single Cu adatom on Ru(0001) covered by one pseudomorphic Rh layer by r2SCAN+rVV10 (remark: the added element's arrangement is assumed) → distance to the closest Rh atom at the energetically most favorable site 2.49 angstrom, adsorption height at the most stable site, measured from the clean surface's topmost atom 1.91 angstrom, Bader charge q in the most favorable site 0.16 e, magnitude of the adatom's Hirshfeld magnetic moment (spin only) at the lowest-energy site 0.00 μB, hcp versus fcc hollow energy difference, hcp minus fcc -0.008 eV
gaseous TaI4, 10 Pa in 100 Pa of N2 by unimolecular rate theory on ωB97M-V//PBE0-D3(BJ) (remark: this method missed its lab check on main-group rates) → lg(k_upper / s⁻¹) at 100 °C, one-step unimolecular decomposition, sum over channels -22.1, lg(k_upper / s⁻¹) at 200 °C, one-step unimolecular decomposition, sum over channels -14.4, lg(k_upper / s⁻¹) at 300 °C, one-step unimolecular decomposition, sum over channels -9.5, lg(k_upper / s⁻¹) at 400 °C, one-step unimolecular decomposition, sum over channels -6.2, lower bound on decomposition temperature T_dec, defined by a total one-step unimolecular rate of 0.01 s⁻¹ 605 °C
gas-phase dissociative ionization e⁻ + AlMe2(OCH2CF3) → AlMe2 + OCH2CF3⁺ (rearranged) + 2 e⁻ by r2SCAN-D4//ωB97X-D3(BJ) (remark: not checked against measurements) → thermochemical threshold at 0 K 12.87 eV
Si3H8 adsorbed on Si-terminated tetragonal MoSi2(112) precovered with 12.1 O per nm², 1.24 nm² cell by rev-vdW-DF2 (remark: the surface itself rearranges; the layer has a lower arrangement that the search missed; may include a further rebuilding of the surface) → shortest H–Si bond length between adsorbate and surface 1.83 angstrom, largest Si-H bond length inside the adsorbate 1.55 angstrom, d(Si–Si) in the adsorbate 2.36 angstrom
elementary step Si2H6* → SiH3SiH2* + H* on O-covered Mo(110) with 10.7 preadsorbed O atoms per nm², 1.12 nm² cell by harmonic transition-state theory on r2SCAN+rVV10//rev-vdW-DF2 (remark: the same calculation in rev-vdW-DF2 missed its lab check on clean surfaces' barriers; the layer rearranges into a lower form than its reference; the layer rearranges into a higher form than its reference, and a lower one may exist; an adsorbed state may be short-lived; the layer has a lower arrangement that the search missed; the barrier may be too low, as DFT didn't follow the whole path) → log10 of the reverse rate constant in s⁻¹ at 300 °C, per site at unit coverages -2.4
Si3Ge (P-4m2) with Al on 0.694% of the Si sites (2.5×10²⁰ cm⁻³), ordered alloy, periodic array of neutral dopants, site beside 2 Si and 2 Ge, at the undoped r2SCAN lattice, site symmetry mm2, no spin-orbit coupling by r²SCAN (remark: the same calculation in HSE06 missed its lab check; another form is close in energy, and other methods may prefer it) → optical effective mass of the valence-band holes 0.325 m_0, bare plasma energy 1.03 eV
amorphous Si3N4 with 4.3 NH2 and 4.3 NH per nm², carrying the product of Mo(CO)6 → Mo(CO)5* + CO, reaction Mo(CO)5* + H2 → Mo(CO)4(H2)* + CO, 1.16 nm² cell by rev-vdW-DF2//r2SCAN+rVV10 (remark: not checked against measurements; its edge-sharing tetrahedra may be unusually reactive; one patch of a glass that a learned potential made; the slab has a lower form) → reaction energy to the adsorbed products, relative to the separated reactants 0.90 eV, ΔE_rxn (separated reactants → separated products) 1.11 eV, energy cost of desorbing the volatile by-product 0.21 eV
bixbyite In2O3 in Ia-3, Ta on In's site, C2-symmetric In site, charge +2, no free-carrier scattering, 1e20 defects/cm³ by PBEsol (partly with r2SCAN force constants) + T-matrix and Boltzmann transport (remark: the same calculation in r2SCAN missed its lab check on dopants that give free carriers; the defect's scattering is probably a little low) → κL at 200 K 18.5 W/m-K, κL at 400 K 8.50 W/m-K, κL at 600 K 5.77 W/m-K